When substitutional Sb on the Sn site in monoclinic Sr₂SnF₈ [C2/m] (1 out of 4) is calculated with PET-OMat-S (machine-learned potential), the substitutional energy is 1.7 eV.

When Cd3HgS3Se [Cm] is calculated with HSEsol, the CBM effective mass is 0.11 m0.

We ran HSE06 on the (101) surface of tetragonal Rb₂TeBr₆ (rubidium hexabromotellurate) [I4/m] (12.4 Å thick layer) and found that its computed minimum vertical band gap is 3.044 eV.

When Y3GeTe2 [C2/m] is calculated with r2SCAN, the cell length a is 7.435 Å, the lattice parameter b is 12.87 Å and the unit-cell edge length c is 7.514 Å.

When a tetragonal Ta₈Ni(110) slab [I4/mmm] (6.7 Å thick layer) is calculated with HSE06, the average DOS within approximately ±0.2 eV of the Fermi level is 0.985 states/eV per atom.

When an isolated sheet of monoclinic PbCdI₄ [C2/m] (2 layers thick) is calculated with r2SCAN+D3(BJ), the ionization potential (IP) is 6.3 eV.

We ran MACE-MPA-0 (machine-learned potential) on rhombohedral CoPtCu₁₂ [R3̄] (remark: not the ground state) and found that its Voigt–Reuss–Hill shear modulus is 50.63 GPa, its VRH Young's modulus is 135.7 GPa, its elastic stiffness constant C11 is 229.3 GPa, its elastic stiffness constant C12 is 106.2 GPa, its elastic stiffness constant C13 is 87.65 GPa and its elastic stiffness constant C33 is 249.4 GPa.

When a neutral Cu-on-Y antisite in tetragonal YPt₂Cu [P4/mmm] (simulation box of 32 atoms) is calculated with r2SCAN+D3(BJ), the average DOS within approximately ±0.4 eV of the Fermi level is 0.207 states/eV per atom.

We ran LDA on a tetragonal Ca₅PdAu₄(110) slab [P4/mmm] (10.0 Å thick layer) and found that its average DOS within approximately ±0.2 eV of the Fermi level is 0.564 states/eV per atom.

When a hexagonal RhAl₃(112̄0) slab [P6₃/mmc] (6.4 Å thick layer) is calculated with HISS, the computed VBM–CBM gap is 0.0 eV.

When monoclinic Sc₂IrNi₂Pt [C2/m] is calculated with PET-OMat-S (machine-learned potential), the Voigt–Reuss–Hill shear modulus is 71.59 GPa, the VRH Young's modulus is 187.9 GPa, the frequency of the highest optical mode at Γ in the computed cell is 314.1 cm⁻¹, the polycrystalline Poisson's ratio ν (Hill average) is 0.312, the aggregate compressional wave velocity VP is 4.959 km s⁻¹ and the S-wave velocity of the polycrystalline material is 2.589 km s⁻¹.

When a tetragonal Hf₃Zn₂(101) slab [P4/mmm] (6.3 Å thick layer) is calculated with r2SCAN, the average nearest-neighbor distance is 2.812 Å, the separation of the film's two opposite outermost atomic planes is 6.535 Å and the shortest interatomic contact is 2.759 Å.